Simulation summary

Calculations on the reaction O-H* + MoO2Cl2 → O-MoO2Cl* + HCl at a full inhibitor layer of butylphosphonic acid (bound by BuPO3H2 + OH* → PC4H10O3* + H2O; 0.7 per nm²) on SiOCH model surface of methylated a-SiO$_2$ (2.8 Si-CH$_3$/nm², 1.4 OH/nm²) (1.45 nm² periodic slab model) with r2SCAN+rVV10 (remark: an unconfirmed saddle; one patch of a glass that a learned potential made; the slab may have a lower form) yield a reacting H-Cl distance at the transition state of 1.45 Å, a reacting Mo-O distance at the transition state of 2.02 Å, a reacting O-H distance at the transition state of 1.33 Å and a reacting Mo-Cl distance at the transition state of 2.78 Å.
With r2SCAN+rVV10, we obtain for the reaction [C4H10O3Si]H* + MoO2Cl2 → [C4H10O3Si]MoO2Cl* + HCl at a full inhibitor layer of butyltrihydroxysilane (bound by Si(nBu)(OH)3 + OH* → SiC4H11O3* + H2O; 3.6 per nm²), less one molecule per cell, on amorphous Al$_2$O$_3$ surface with an OH density of 7.2 nm⁻² (1.11 nm² periodic slab model) (remark: an unconfirmed saddle; one patch of a glass that a learned potential made; the reference layer relaxed to a lower form; the slab has a lower form) a reacting H-Cl distance at the transition state of 1.50 Å, a reacting Mo-O distance at the transition state of 2.02 Å, a reacting O-H distance at the transition state of 1.27 Å and a reacting Mo-Cl distance at the transition state of 2.91 Å.